formula & symmetry & system & method & remark & result \\
\hline
half-Heusler TiCoSb & F-43m & at 4 GPa & MACE-MPA-0 (machine-learned potential) & - & V/N 16.6 Å³/atom \\
Al$_5$PAs$_2$Sb$_2$ & Cm & +2.4% axial strain along [001] at fixed cross-section & GGA-PBE & doubtful & average electron effective mass 0.37 mₑ \\
BiGe$_2$SbS$_5$ & - & atomically thin sheet, in-plane strain: +0.75%, biaxial & GGA-PBEsol & doubtful & ionization potential 5.59 eV \\
In3GaN4 & Pm & +4.5% shear strain between [001] and [010] & LDA & - & energy difference ΔE with respect to the unstrained lattice 5.750 meV atom⁻¹; tangential stress 2.869 GPa \\